Simulation summary

r2SCAN+rVV10 predicts that Li/Ta co-doped rocksalt AlN with 12.5% Li and 12.5% Ta on the cation sites (0 GPa, Al36Li6Ta6N48 quasirandom supercell, single configuration) has a Bader charge of Al (average) of 2.54 e, a Bader charge of Ta (average) of 2.64 e, a Bader charge of Li (average) of 0.88 e and a Bader charge of N (average) of -2.34 e.

r2SCAN+rVV10 gives held-flat layered hexagonal AlN with O on the anion sublattice (6.25% of sites) and compensating vacancies on the cation sublattice (2.08% of sites) (clamped to the wurtzite phase's (0001) plane at +3% biaxial strain, Al47N45O3 cell) a Bader charge of Al (average) of 2.53 e, a Bader charge of N (average) of -2.53 e and a Bader charge of O (average) of -1.76 e.

r2SCAN+rVV10 predicts that polar orthorhombic (Pca21) Hf0.25Zr0.75O2 with Al on 12.5% of the cation sites and compensating vacancies on 3.12% of the O sites (stress-free, one quasi-random Zr21Hf7Al4O62 cell) (remark: a more distorted form of the stress-free polar phase is lower) has a Bader charge of Al (average) of 2.59 e, a Bader charge of Zr (average) of 2.68 e, a Bader charge of Hf (average) of 2.72 e and a Bader charge of O (average) of -1.38 e.

r2SCAN+rVV10 gives planar-constrained hexagonal h-AlN with 16.7% of the cations replaced by Ga and 16.7% by Y (0 GPa, Al32Ga8Y8N48 quasirandom supercell, single configuration) a Bader charge of Al (average) of 2.51 e, a Bader charge of Ga (average) of 1.66 e, a Bader charge of Y (average) of 1.96 e and a Bader charge of N (average) of -2.27 e.

r2SCAN+rVV10 gives cation-codoped polar orthorhombic HfO2 containing Al (12.5% of cation sites) and Mo (6.25% of cation sites) (0 GPa, Hf26Al4Mo2O64 quasirandom supercell, single configuration) a Bader charge of Al (average) of 2.59 e, a Bader charge of Hf (average) of 2.73 e, a Bader charge of Mo (average) of 2.85 e and a Bader charge of O (average) of -1.36 e.

r2SCAN+rVV10 gives zinc blende AlN with Li on 12.5% of the cation sites and Si on 25% of the cation sites (stress-free, one quasi-random Al30Si12Li6N48 cell) a Bader charge of Al (average) of 2.49 e, a Bader charge of Li (average) of 0.87 e, a Bader charge of Si (average) of 3.14 e and a Bader charge of N (average) of -2.45 e.

r2SCAN+rVV10 gives zb-AlN:Be,Si with Be on 25% and Si on 25% of cation sites (0 GPa, Al24Be12Si12N48 quasirandom supercell, single configuration) a Bader charge of Al (average) of 2.50 e, a Bader charge of Si (average) of 3.15 e, a Bader charge of Be (average) of 1.73 e and a Bader charge of N (average) of -2.47 e.

r2SCAN+rVV10 gives layered hexagonal (held flat) AlN with Mg on 8.33% of the cation sites and Si on 8.33% of the cation sites (clamped to the wurtzite phase's (0001) plane at +2% biaxial strain, one quasi-random Al40Mg4Si4N48 cell) a Bader charge of Al (average) of 2.53 e, a Bader charge of Mg (average) of 1.70 e, a Bader charge of Si (average) of 3.18 e and a Bader charge of N (average) of -2.51 e.

r2SCAN+rVV10 gives antipolar orthorhombic (Pbca) HfO2 with Al on 12.5% of the cation sites and compensating vacancies on 3.12% of the O sites (clamped to the polar phase's (111) plane at +2% biaxial strain, in its own lowest orientation, one quasi-random Hf28Al4O62 cell) a Bader charge of Al (average) of 2.59 e, a Bader charge of Hf (average) of 2.72 e and a Bader charge of O (average) of -1.40 e.

r2SCAN+rVV10 gives (Be, O)-codoped zb-Al0.75Sc0.25N (Be on 2.08% of cation sites, O on 2.08% of anion sites) (0 GPa, Al35Sc12BeN47O quasirandom supercell, single configuration) a Bader charge of Al (average) of 2.49 e, a Bader charge of Sc (average) of 1.87 e, a Bader charge of Be (average) of 1.73 e, a Bader charge of N (average) of -2.33 e and a Bader charge of O (average) of -1.66 e.

r2SCAN+rVV10 gives Mg/Mo co-doped rocksalt AlN with 37.5% Mg and 12.5% Mo on the cation sites (0 GPa, Al24Mg18Mo6N48 quasirandom supercell, single configuration) a Bader charge of Al (average) of 2.53 e, a Bader charge of Mg (average) of 1.71 e, a Bader charge of Mo (average) of 2.34 e and a Bader charge of N (average) of -2.20 e.

r2SCAN+rVV10 predicts that planar-constrained hexagonal h-AlN with 8.33% of the cations replaced by Li and 16.7% by Hf (0 GPa, Al36Hf8Li4N48 quasirandom supercell, single configuration) has a Bader charge of Al (average) of 2.52 e, a Bader charge of Hf (average) of 2.35 e, a Bader charge of Li (average) of 0.88 e and a Bader charge of N (average) of -2.35 e.

r2SCAN+rVV10 gives planar-constrained hexagonal h-AlN with 8.33% of the cations replaced by Mg and 8.33% by Zr (film constrained in plane to the (0001) net of the wurtzite phase, equibiaxial strain 0%, alloy modeled by one Al40Mg4Zr4N48 SQS) a Bader charge of Al (average) of 2.52 e, a Bader charge of Mg (average) of 1.70 e, a Bader charge of Zr (average) of 2.29 e and a Bader charge of N (average) of -2.43 e.

r2SCAN+rVV10 predicts that planar-constrained hexagonal h-Al0.67Sc0.33N with 8.33% of the cations replaced by Mg and 8.33% by Si (0 GPa, Al24Sc16Si4Mg4N48 quasirandom supercell, single configuration) has a Bader charge of Al (average) of 2.51 e, a Bader charge of Sc (average) of 1.88 e, a Bader charge of Si (average) of 3.10 e, a Bader charge of Mg (average) of 1.70 e and a Bader charge of N (average) of -2.28 e.

r2SCAN+rVV10 predicts that zb-Al0.67Sc0.33N:Ca,Si with Ca on 2.08% and Si on 2.08% of cation sites (0 GPa, Al30Sc16SiCaN48 quasirandom supercell, single configuration) has a Bader charge of Al (average) of 2.48 e, a Bader charge of Sc (average) of 1.86 e, a Bader charge of Ca (average) of 1.41 e, a Bader charge of Si (average) of 3.12 e and a Bader charge of N (average) of -2.27 e.

r2SCAN+rVV10 gives zb-AlN:Li,Hf with Li on 12.5% and Hf on 25% of cation sites (0 GPa, Al30Hf12Li6N48 quasirandom supercell, single configuration) a Bader charge of Al (average) of 2.48 e, a Bader charge of Li (average) of 0.87 e, a Bader charge of Hf (average) of 2.29 e and a Bader charge of N (average) of -2.23 e.